{"compound": "In dangling bond (backed by two As and one O) with added OH near the interface of Al2O3 on In-terminated InAs(001)", "system": "in the InAs layer, 0.5 Å from its lower cation-terminated (001) boundary with Al2O3 (interface 2)", "method": "HSE06", "remark": "one site in one model; the site was built around H, so may be tight; a lower structure may be missing; the passivant also bonds to other atoms; not checked against measurements", "E_b (positive if bound) relative to an isolated OH radical at fixed charge 0 [eV]": 3.98}
{"compound": "Ge dangling bond (backed by three O) with added OH near the interface of GeO2 on Ge(001)", "system": "3.6 Å into the a-GeO2 from interface 2", "method": "HISS", "remark": "one site in one model; the site was built around H, so may be tight; a lower structure may be missing; not checked against measurements", "OH removal energy to a free OH radical with E_F at the germanium valence-band maximum [eV]": 4.34, "binding energy relative to an isolated OH radical (positive if bound), E_F at the Ge conduction-band minimum [eV]": 4.43}
{"compound": "regular Si-Si bond with added OH near the interface of nitrided SiO2 on Si(001)", "system": "1.2 angstroms inside the silicon from interface 1", "method": "HSE06", "remark": "one site in one model; a lower structure may be missing; its rebonding leaves an atom further out short of a bond; the defect moves or rebonds away from this site; not checked against measurements", "E_b (positive if bound) relative to an isolated OH radical at fixed charge 0 [eV]": 2.51}
{"compound": "Si dangling bond (backed by three C) with added OH near the interface of SiO2 on the polar faces of 4H-SiC (model 2)", "system": "distance from interface 1 0.8 Å, within 4H-SiC, (0001) Si-face in contact with SiO2", "method": "r2SCAN", "remark": "one site in one model; the site was built around H, so may be tight; a lower structure may be missing; its depth differs with its charge; not checked against measurements", "E_b (positive if bound) relative to an isolated OH radical at fixed charge 0 [eV]": 4.88, "binding energy (positive if bound) relative to a free OH radical (Fermi level at the VBM of 4H-SiC) [eV]": 3.61, "binding energy (positive if bound) relative to a free OH radical (Fermi level at mid-gap of 4H-SiC) [eV]": 4.88, "binding energy (positive if bound) relative to a free OH radical (Fermi level at the CBM of 4H-SiC) [eV]": 4.79}
{"compound": "In dangling bond (backed by two P and one O) with added OH near the interface of Al2O3 on In-terminated InP(001)", "system": "in the InP layer, 0.3 Å from its lower cation-terminated (001) boundary with Al2O3 (interface 2)", "method": "HSE06", "remark": "one site in one model; the site was built around H, so may be tight; a lower structure may be missing; the passivant also bonds to other atoms; not checked against measurements", "E_b (positive if bound) relative to an isolated OH radical at fixed charge 0 [eV]": 4.16}